Computed values

Formula	Symmetry	Functional	Absorption cross section per unit volume of a small sphere in water from 400 to 700 nm [μm²/μm³]	Absorption cross section per unit volume of a small sphere in water from 700 to 1350 nm [μm²/μm³]
HfN	P63/mmc	r2SCAN	25	2.7
GaZrRu2	Fm-3m	r2SCAN	9.3	7.1
MoTiAs2	P-3m1	r2SCAN	15	4.2
In4Zn3Ba2Ge	P-4m2	r2SCAN	15	5.7
MoV6Ge	Cmmm	r2SCAN	9.3	3.9
YCu2Sb2O4S2	I4/mmm	r2SCAN+rVV10	7.2	3.0
Ga8CoLu2	P4/mmm	r2SCAN	10	3.9
TiRhPtZn	I-4m2	r2SCAN	10	4.4
Al4Cu4La3	I-43m	r2SCAN	17	5.0
Ti5NbIn4	P4/mmm	r2SCAN	14	4.3
SnPd2Y2	C2/c	r2SCAN	22	5.0
SrSi	Pnma	r2SCAN	11	5.1
Zr3Fe2Ir	P4/mmm	r2SCAN	13	4.6
Sc5AgAu4	P4/mmm	r2SCAN	26	9.7
YPtIn2	Cmcm	r2SCAN	16	5.2
CuNi2MnN	P4/mmm	r2SCAN	17	6.1
Ni2SrAs2	P4/nmm	r2SCAN	27	7.8
AlIrRhZr	F-43m	r2SCAN	11	6.6
AuMgSb	F-43m	r2SCAN	8.5	4.4
Hf2InC MAX phase	P63/mmc	r2SCAN	15	5.6
AlCr5	Cmmm	r2SCAN	8.7	2.6
Cu3TeS4	Pmn21	r2SCAN	22	4.8
Pd4La2Ge3P	P-4m2	r2SCAN	22	7.2
TaZr3S8	R-3m	r2SCAN+rVV10	12	1.2